DFT results

| crystal | system | theory | remark | ΔE$_{rxn}$ [eV] |
|---|---|---|---|---|
| silicon dangling bond back-bonded to three carbon atoms near the interface of SiO$_{2}$ with the (11-20) face of 4H-SiC | 0.8 Å into the 4H-SiC from interface 2, total charge 0, reaction: Si-H → bare Si + H in a nearby bond | HISS | one path at one site in one model; the bonds that change differ from those named; an end point may not be fully relaxed; the path dips below its end; the same calculation in HSE06 missed its lab check | 3.09 |